First-principles data

Q: What does r2SCAN give for monoclinic F2KMg2NaO10Si4 (space group C2/m, No. 12)?
A: The elastic stiffness constant C44 is 7.8 GPa, the elastic stiffness constant C55 is 3.1 GPa, the elastic stiffness constant C66 is 76.1 GPa, the elastic stiffness constant C15 is 1.1 GPa, the elastic stiffness constant C25 is -0.8 GPa and the elastic stiffness constant C35 is 0.2 GPa.

Task: estimate the r2SCAN result for Ti4AlSn (space group C2/m).
Answer: elastic stiffness constant C11 219 GPa, elastic stiffness constant C12 76.4 GPa, elastic stiffness constant C13 66.5 GPa, elastic stiffness constant C22 200 GPa, elastic stiffness constant C23 98.8 GPa and elastic stiffness constant C33 198 GPa

Q: What does r2SCAN give for Sr2Mn2Si2C (space group C2/m)?
A: The elastic stiffness constant C46 is 4.3 GPa.

Q: What does r2SCAN give for triclinic Ba3Nb2O18P4 (space group P-1, No. 2)?
A: The elastic stiffness constant C24 is 0.0 GPa, the elastic stiffness constant C25 is 5.5 GPa, the elastic stiffness constant C26 is -20.2 GPa, the elastic stiffness constant C34 is 0.5 GPa, the elastic stiffness constant C35 is 4.9 GPa and the elastic stiffness constant C36 is 0.1 GPa.

Task: estimate the r2SCAN result for orthorhombic MgFeB4 (magnesium iron boride) (space group Pbam, No. 55).
Answer: elastic stiffness constant C44 144 GPa, elastic stiffness constant C55 141 GPa and elastic stiffness constant C66 225 GPa

Task: estimate the r2SCAN+rVV10 result for C8H8O6Zn (space group C2/c).
Answer: elastic stiffness constant C44 9.8 GPa, elastic stiffness constant C55 13.6 GPa, elastic stiffness constant C66 7.5 GPa, elastic stiffness constant C15 0.4 GPa, elastic stiffness constant C25 4.8 GPa and elastic stiffness constant C35 -10.7 GPa

Q: What does r2SCAN+U give for Gd2W2O7 (space group I41/a)?
A: The elastic stiffness constant C11 is 307 GPa, the elastic stiffness constant C12 is 152 GPa, the elastic stiffness constant C13 is 142 GPa, the elastic stiffness constant C33 is 307 GPa, the elastic stiffness constant C44 is 80.8 GPa and the elastic stiffness constant C66 is 94.7 GPa.

Q: What does r2SCAN give for monoclinic BaO6S2Sr (space group C2/c, No. 15)?
A: The elastic stiffness constant C44 is 21.2 GPa, the elastic stiffness constant C55 is 17.5 GPa, the elastic stiffness constant C66 is 31.5 GPa, the elastic stiffness constant C15 is 9.5 GPa, the elastic stiffness constant C25 is -5.3 GPa and the elastic stiffness constant C35 is 13.2 GPa.

Task: estimate the r2SCAN+rVV10 result for BaAg2SiTe2Se2 (space group C2).
Answer: elastic stiffness constant C11 41.2 GPa, elastic stiffness constant C12 23.6 GPa, elastic stiffness constant C13 14.5 GPa, elastic stiffness constant C22 81.7 GPa, elastic stiffness constant C23 37.6 GPa and elastic stiffness constant C33 51.1 GPa

Task: estimate the r2SCAN result for monoclinic Ba8MgIn2 intermetallic (space group C2/m, No. 12).
Answer: elastic stiffness constant C11 20.8 GPa, elastic stiffness constant C12 8.1 GPa, elastic stiffness constant C13 5.3 GPa, elastic stiffness constant C22 27.6 GPa, elastic stiffness constant C23 9.2 GPa and elastic stiffness constant C33 21.2 GPa

Task: estimate the r2SCAN result for hexagonal Y3Ni13B2 (yttrium nickel boride) (space group P6/mmm, No. 191).
Answer: elastic stiffness constant C11 275 GPa, elastic stiffness constant C12 110 GPa, elastic stiffness constant C13 110 GPa, elastic stiffness constant C33 321 GPa and elastic stiffness constant C44 76.1 GPa

Task: estimate the r2SCAN result for monoclinic K3O12S3Yb (space group Cc, No. 9).
Answer: elastic stiffness constant C46 -1.5 GPa

Q: What does r2SCAN give for tetragonal NbRu2Zn intermetallic (space group P4/mmm, No. 123)?
A: The elastic stiffness constant C11 is 375 GPa, the elastic stiffness constant C12 is 174 GPa, the elastic stiffness constant C13 is 158 GPa, the elastic stiffness constant C33 is 356 GPa, the elastic stiffness constant C44 is 83.9 GPa and the elastic stiffness constant C66 is 127 GPa.

Task: estimate the r2SCAN result for RhIn5 (space group Pmma).
Answer: elastic stiffness constant C11 116 GPa, elastic stiffness constant C12 46.0 GPa, elastic stiffness constant C13 54.9 GPa, elastic stiffness constant C22 82.1 GPa, elastic stiffness constant C23 62.2 GPa and elastic stiffness constant C33 96.0 GPa

Task: estimate the r2SCAN result for hexagonal Mg4RhIrSi2 (magnesium rhodium iridium silicide) (space group P-6m2, No. 187).
Answer: elastic stiffness constant C11 253 GPa, elastic stiffness constant C12 114 GPa, elastic stiffness constant C13 44.2 GPa, elastic stiffness constant C33 138 GPa and elastic stiffness constant C44 72.9 GPa

Q: What does r2SCAN give for Ti4V (space group P-1)?
A: The elastic stiffness constant C11 is 168 GPa, the elastic stiffness constant C12 is 104 GPa, the elastic stiffness constant C13 is 80.5 GPa, the elastic stiffness constant C22 is 154 GPa, the elastic stiffness constant C23 is 72.4 GPa and the elastic stiffness constant C33 is 168 GPa.

Task: estimate the r2SCAN result for tetragonal HfZr2Ru5Si2 (hafnium zirconium ruthenium silicide) (space group P4/mbm, No. 127).
Answer: elastic stiffness constant C11 363 GPa, elastic stiffness constant C12 130 GPa, elastic stiffness constant C13 157 GPa, elastic stiffness constant C33 348 GPa, elastic stiffness constant C44 124 GPa and elastic stiffness constant C66 140 GPa

Q: What does r2SCAN give for tetragonal RhIrTaO6 (rhodium iridium tantalum oxide) (space group P4_2nm, No. 102)?
A: The elastic stiffness constant C11 is 313 GPa, the elastic stiffness constant C12 is 245 GPa, the elastic stiffness constant C13 is 219 GPa, the elastic stiffness constant C33 is 417 GPa, the elastic stiffness constant C44 is 97.8 GPa and the elastic stiffness constant C66 is 247 GPa.

Task: estimate the r2SCAN result for Zr4GeAs7 (space group Pm).
Answer: elastic stiffness constant C46 6.3 GPa

Task: estimate the r2SCAN+rVV10 result for rhombohedral CsScS2 (cesium scandium sulfide) (space group R-3m, No. 166).
Answer: elastic stiffness constant C11 96.9 GPa, elastic stiffness constant C12 27.9 GPa, elastic stiffness constant C13 28.4 GPa, elastic stiffness constant C33 116 GPa, elastic stiffness constant C44 32.0 GPa and elastic stiffness constant C14 11.0 GPa

Q: What does r2SCAN give for tetragonal TaW5Mo4 intermetallic (space group P4/mmm, No. 123)?
A: The elastic stiffness constant C11 is 509 GPa, the elastic stiffness constant C12 is 182 GPa, the elastic stiffness constant C13 is 182 GPa, the elastic stiffness constant C33 is 502 GPa, the elastic stiffness constant C44 is 122 GPa and the elastic stiffness constant C66 is 122 GPa.

Q: What does r2SCAN+rVV10 give for tetragonal As4GeHg2Si (space group I-4, No. 82)?
A: The elastic stiffness constant C16 is 0.4 GPa.

Task: estimate the r2SCAN result for orthorhombic C2InLiN4 (space group Pbcn, No. 60).
Answer: elastic stiffness constant C44 29.5 GPa, elastic stiffness constant C55 10.5 GPa and elastic stiffness constant C66 9.7 GPa

Q: What does r2SCAN+U give for triclinic BaCoO7P2 (space group P-1, No. 2)?
A: The elastic stiffness constant C44 is 32.0 GPa, the elastic stiffness constant C55 is 28.1 GPa, the elastic stiffness constant C66 is 26.7 GPa, the elastic stiffness constant C14 is -2.7 GPa, the elastic stiffness constant C15 is 2.5 GPa and the elastic stiffness constant C16 is 8.1 GPa.

Q: What does r2SCAN give for monoclinic Ca3Cu4Ga2 intermetallic (space group C2/m, No. 12)?
A: The elastic stiffness constant C11 is 88.8 GPa, the elastic stiffness constant C12 is 25.7 GPa, the elastic stiffness constant C13 is 37.0 GPa, the elastic stiffness constant C22 is 143 GPa, the elastic stiffness constant C23 is 47.5 GPa and the elastic stiffness constant C33 is 109 GPa.

Q: What does r2SCAN give for monoclinic YIrF7 (yttrium iridium fluoride) (space group P2_1/c, No. 14)?
A: The elastic stiffness constant C11 is 96.3 GPa, the elastic stiffness constant C12 is 30.5 GPa, the elastic stiffness constant C13 is 44.7 GPa, the elastic stiffness constant C22 is 70.5 GPa, the elastic stiffness constant C23 is 47.4 GPa and the elastic stiffness constant C33 is 99.4 GPa.

Task: estimate the r2SCAN result for orthorhombic Ti3Si (titanium silicide) (space group Cmcm, No. 63).
Answer: elastic stiffness constant C11 198 GPa, elastic stiffness constant C12 93.7 GPa, elastic stiffness constant C13 97.6 GPa, elastic stiffness constant C22 243 GPa, elastic stiffness constant C23 78.2 GPa and elastic stiffness constant C33 265 GPa

Q: What does r2SCAN give for CuVS2 (space group P63/mmc)?
A: The elastic stiffness constant C11 is 117 GPa, the elastic stiffness constant C12 is 7.2 GPa, the elastic stiffness constant C13 is 46.1 GPa, the elastic stiffness constant C33 is 395 GPa and the elastic stiffness constant C44 is 15.0 GPa.

Q: What does r2SCAN+rVV10 give for tetragonal SbTe3Y4 (space group I4/mmm, No. 139)?
A: The elastic stiffness constant C11 is 172 GPa, the elastic stiffness constant C12 is 16.9 GPa, the elastic stiffness constant C13 is 17.0 GPa, the elastic stiffness constant C33 is 161 GPa, the elastic stiffness constant C44 is 16.8 GPa and the elastic stiffness constant C66 is 16.8 GPa.

Q: What does r2SCAN give for tetragonal ScZrPt6 intermetallic (space group P4/mmm, No. 123)?
A: The elastic stiffness constant C11 is 330 GPa, the elastic stiffness constant C12 is 177 GPa, the elastic stiffness constant C13 is 181 GPa, the elastic stiffness constant C33 is 328 GPa, the elastic stiffness constant C44 is 127 GPa and the elastic stiffness constant C66 is 127 GPa.

Task: estimate the r2SCAN result for triclinic Pt2Zn13 intermetallic (space group P-1, No. 2).
Answer: elastic stiffness constant C11 201 GPa, elastic stiffness constant C12 55.7 GPa, elastic stiffness constant C13 54.6 GPa, elastic stiffness constant C22 137 GPa, elastic stiffness constant C23 62.3 GPa and elastic stiffness constant C33 190 GPa

Q: What does r2SCAN give for monoclinic La8Zn2Si (lanthanum zinc silicide) (space group C2/m, No. 12)?
A: The elastic stiffness constant C46 is -1.9 GPa.